Calculated properties

* the reaction Ru(dmbd)(CO)3* → Ru(CH3C(CH)C(CH2)CH3)(CO)3* + H* on Ru(0001) precovered with 3.8 NH per nm², 1.59 nm² cell, dmbd: 2,3-dimethylbutadiene: rev-vdW-DF2 (remark: this method missed its lab check on clean surfaces' barriers; a ligand is bound by another atom than usual; DFT didn't follow the whole path) activation barrier from the adsorbed reactant 0.60 eV
* reaction Si3H8* + Cl* → SiH3SiH2SiH2* + HCl* on Si-terminated MnP-type RhSi(011) (axes b < a < c) precovered with 7.6 Cl per nm², A = 1.58 nm²: rev-vdW-DF2 (remark: this method missed its lab check on clean surfaces' barriers; the layer rearranges into a higher form than its reference, and a lower one may exist; it binds differently on the clean surface; the clean surface's value is doubtful) energy of the transition state less that on the clean surface, both relative to the gas 1.51 eV
* (101) surface of α-cristobalite SiO₂ with a single-silanol density of 4.9 nm⁻², Ta atom (bonded to 5 I, and to O of the surface) of intact adsorbed TaI5, areal coverage of 0.61 per square nanometer: PBEsol ΔSCF on r2SCAN+rVV10 geometries (remark: its lab check passed, but had no case like this; its calibration, in a metal, may not carry over; less sure for a transition metal in a compound) core-level Ta 4f7/2 binding energy (from the vacuum level of the adsorbate-free surface, calibrated to one measured line) 31.47 eV
* shorted metal-ferroelectric-metal structure of Pca2_1 Hf₀.₅Zr₀.₅O₂(001) with W(110) as top and bottom electrodes, 8 cation planes thick, ordered alloy, bcc W strained to fit the film, abrupt single-domain model, polarization counted from cubic fluorite, with Ti in place of all the outermost cations at its top interface, at the bottom electrode: TASK on r2SCAN+rVV10 geometries (remark: the same calculation in r2SCAN+rVV10 missed its lab check; includes any change in the interface's bonding) change in the electron barrier on polarization switching (pointing away from the electrode minus toward it) -0.50 eV
* Lu(Hf) substitutional point defect at the 180° domain wall with (010) wall plane in FE orthorhombic Pca2_1 Hf₀.₅Zr₀.₅O₂, wall propagation by O passage through the cation plane, tetragonal mode flipped with zero polar-layer shift (local Pbca stacking), (001)-layered cations, defect charge -1, located at (0, 0, 0) of the nonpolar prototype cell, areal defect density 1/(53 Å²): PBEsol on r2SCAN+rVV10 geometries (remark: not checked against measurements; uncorrected for its images' field, which can attract the wall) barrier for the wall to step through the defect (easier direction) 0.817 eV, barrier for the wall to step through the defect (harder direction) 0.844 eV, highest overall climb for the wall to pass the defect (easier direction) 0.817 eV, highest overall climb for the wall to pass the defect (harder direction) 0.844 eV
* freestanding HfO₂ membrane with (-111) faces and 6 cation layers, derived from the monoclinic P21/c polymorph, bare slab, 1 Be_Hf + 1 V_O per 44 Å² cell, Be in the middle layers: r2SCAN+rVV10 (remark: not checked against measurements) mean change on doping in the bond vectors of cation layer 1 (counted from the surface, mean of both faces) 0.02 Å, mean change on doping in the bond vectors of cation layer 2 (counted from the surface, mean of both faces) 0.06 Å, mean change on doping in the bond vectors of cation layer 3 (counted from the surface, mean of both faces) 0.32 Å
* gaseous IrOCl2, name: dichlorooxoiridium: G0W0@ωB97X-D3(BJ)//ωB97X-D3(BJ) (remark: not checked against measurements) binding energy of occupied level 7 (counted from the highest, with levels of like energy grouped) 12.7 eV, binding energy of occupied level 8 (counted from the highest, with levels of like energy grouped) 13.0 eV, binding energy of occupied level 9 (counted from the highest, with levels of like energy grouped) 13.4 eV, binding energy of occupied level 10 (counted from the highest, with levels of like energy grouped) 13.6 eV, binding energy of occupied level 11 (counted from the highest, with levels of like energy grouped) 14.4 eV, binding energy of occupied level 12 (counted from the highest, with levels of like energy grouped) 15.2 eV
* individual W adatom at the Pd(111) B-step with triangular microfacets: PBEsol (remark: the same calculation in r2SCAN+rVV10 missed its lab check on metal adatoms; the program warned about an electronic state; one such structure, met by chance) adsorption energy from the free atom, once it has entered or rearranged the surface -9.561 eV